First-principles data

transition-state theory on HSE06-D3(BJ)//r2SCAN+rVV10 run on amorphous SiO2 with 4.1 OH per 100 Å² of surface, MoOCl4 adsorbed on a full inhibitor layer of bis(dimethylamino)dimethylsilane (bound by SiMe2(NMe2)2 + H* → SiC4H12N* + C2H7N; 2.1 per nm²), 1.45 nm² cell, gas at 10 Pa (remark: not checked against measurements; one patch of a glass that a learned potential made; the adsorbed precursor is ionized, so this holds only at about one per cell; the slab has a lower form; with estimated vibrations) finished: log10(equilibrium coverage) of the molecularly adsorbed species at 400 °C, as a fraction of sites and with reactions neglected = -6.7